With HSE06, we obtain for a neutral O interstitial in CaGa2As2O7 [R32] (36-atom cell, from the pure elements) a formation energy E_f of -1.01 eV.
Calculations on a Br atom occupying a Cl lattice site in ZrICl [C2/m] (12.5% Br doping) with r2SCAN+D3(BJ) yield a theoretical largest energy gap near the Fermi level of 0.629 eV and a theoretical energy gap between occupied and unoccupied states of 0.629 eV.
With MS-PBEl, we obtain for a Te atom occupying a S lattice site (site 2 of 4) in a sheet of Mo3TaS4Se4 (1 in every 12 substituted) (remark: doubtful: it includes the strain energy of another functional's geometry) a ΔE_sub of 0.87 eV.
Calculations on the (110) face of NiY2F8 [C2/m] (slab thickness = 11.0 Å) with r2SCAN yield an electron affinity of 2.33 eV.
Calculations on the (11-20) face of ScSb [P6_3/mmc] (slab thickness = 8.2 Å) with r2SCAN yield an E_vac − E_VBM of 4.49 eV.
Calculations on the (010) face of LaBa3O4 [Pmn2_1] (slab thickness = 7.6 Å) with r2SCAN yield a work function φ of 2.70 eV.
With PBEsol, we obtain for Al2Ga3N3As2 [Cm] a formation enthalpy of -0.46 eV per atom.
Calculations on the (10-10) surface of Fe6Ge2P [P-62m] (5.5 Å film) with HSE06 yield an electronic DOS in a window of about ±0.2 eV centered on the Fermi energy of 0.338 states/eV per atom, a spin polarisation near the Fermi level of -22.75 % and a highest spin magnetic moment among all atomic sites of 3.140 μ_B.
With r2SCAN0, we obtain for a Nb atom occupying a vanadium lattice site in VTe2H [R3m] (1 in every 13 substituted) a theoretical largest energy gap near the Fermi level of 2.433 eV and a theoretical energy gap between occupied and unoccupied states of 2.433 eV.
With LDA, we obtain for Ir6Rh6TiAl3 [Fmm2] (remark: doubtful: it includes the strain energy of another functional's geometry) a formation enthalpy of -0.50 eV per atom.
With vdW-DF3-opt1, we obtain for TaGe2 [P6_222] an electronic DOS in a window of about ±0.2 eV centered on the Fermi energy of 0.362 states/eV per atom.
With r2SCAN, we obtain for the (100) face of Hg3SSe2 [Cmc2_1] (slab thickness = 6.4 Å) an electron affinity of 4.45 eV.
With SevenNet-0 (machine-learned potential), we obtain for the (110) face of Au2BaSi [I4_1/amd] (slab thickness = 9.4 Å) a surface energy of 0.36 J m-2.
With r2SCAN, we obtain for a neutral Ti-on-Cu antisite in Ga2CuNiIr2Ti2 [P-4m2] (32-atom supercell) an average displacement of first-nearest-neighbor atoms away from the defect site of 0.042 angstrom and a largest displacement of a host atom of 0.051 angstrom.
With MACE-MPA-0+D3(BJ) (machine-learned potential), we obtain for Ag2CaGeS4 [I222] a formation enthalpy of -0.79 eV per atom.
With HSEsol, we obtain for BeNaSb [P6_3/mmc] a theoretical largest energy gap near the Fermi level of 1.452 eV and a theoretical energy gap between occupied and unoccupied states of 1.452 eV.
With LDA, we obtain for VSnS2Se2 [Pm] an electronic DOS in a window of about ±0.2 eV centered on the Fermi energy of 0.495 states/eV per atom, a spin polarisation near the Fermi level of 47.75 % and a highest spin magnetic moment among all atomic sites of 0.717 μ_B.
Calculations on the (100) face of AmOCl [P4/nmm] (slab thickness = 3.9 Å) with HSE06 (remark: doubtful) yield a theoretical bandgap energy of 2.53 eV.
With PBEsol, we obtain for a neutral S vacancy (next to 3 Mg and 1 Zn) in Mg2HgZn2S5 [Cm] (30-atom cell) an average displacement of first-nearest-neighbor atoms away from the defect site of -0.291 angstrom and a largest displacement of a host atom of 0.477 angstrom.
With LDA, we obtain for AgSrBa2 [Pnma] a theoretical bandgap energy of 0.00 eV.
Calculations on Ga7PdY2 [C222] with r2SCAN yield a cell parameter a of 5.900 angstrom, a cell parameter along the b axis of 5.906 angstrom and a unit-cell parameter c of 10.66 angstrom.
With optB88-vdW, we obtain for a 2D slab of Sn4ZrS2Se8 [Cm] (1 ML) an electron affinity of 5.77 eV.
Calculations on the (110) surface of NaGaO2 [I-42d] (7.3 Å film) with HSE06 yield a theoretical bandgap energy of 4.03 eV.
Calculations on 4H(b)-TaSe2 with HSE06+D3(BJ) yield an electronic DOS in a window of about ±0.4 eV centered on the Fermi energy of 0.436 states/eV per atom.